| Crystal | Case | Theory | Result |
|---|---|---|---|
| first transition state in the aqueous cleavage of the Ge-Ge bond of GeH2(OH)-GeH3 (a cluster model of germanium) by water (helped by NH3) | 3 further explicit waters, etchant at 1 mol/L, associative path; at this point: Ge-O forms and H transfer | B3LYP-D4/C-PCM | Ge-Ge distance (bond to the leaving group) 2.431 Å; magnitude of the imaginary frequency 772 cm-1; Ge-O distance (forming bond) 2.406 Å; angle between the forming bond and the bond to the leaving group 84 degrees |
| intermediate in the aqueous cleavage of the Ge-Ge bond of GeH-Ge at a corner of a ten-atom cage cut from germanium and capped with H, as on a (111) face (a cluster model of germanium) by F⁻ | 3 further explicit waters, etchant at 1 mol/L, direct path with no adduct; at this point: with the bond broken and a new group on the center | B3LYP-D4/C-PCM | Ge-Ge distance (bond to the leaving group) 3.574 Å; Ge-F distance (new bond) 1.968 Å; angle between the new bond and the bond to the leaving group 168 degrees |